Simulation summary

- FeAl₃O₆ (No. 146): DFT (PBEsol) mean atomic volume 9 Å³ per atom
- Ag₃O₄ (No. 14): DFT (PBE) ΔEf 0.0 eV atom⁻¹
- (C₂H₄O)(Br₂) (No. 63): r2SCAN+D4 energy relative to competing phases 370 meV/atom
- BaGa₂GeSe₆ (No. 1): r2SCAN+rVV10 ΔEf -1.0 eV atom⁻¹
- NaInO₂ (No. 166): DFT (PBE) mean atomic volume 13 Å³ per atom
- V₂CN (No. 166): DFT (r2SCAN) net spin moment 0.0 Bohr magnetons per atom
- KAsF6 (P63mc): DFT (PBE) net spin moment 0.0 Bohr magnetons per atom
- NaLi₂Cu₃O₆ (No. 12): hybrid DFT (HSE06) ΔEf -1.0 eV atom⁻¹
- Sc2NiSb2 (I-42d): DFT (PBE) net spin moment 0.0 Bohr magnetons per atom
- TlScS₂ (No. 194): DFT (PBE) mean atomic volume 24 Å³ per atom
- V₆Cr₃B₂C₇ (No. 38): DFT (PBE) theoretical electronic band gap 0.0 eV
- tetragonal perovskite PbVO₃: DFT (r2SCAN) bulk modulus B 65 GPa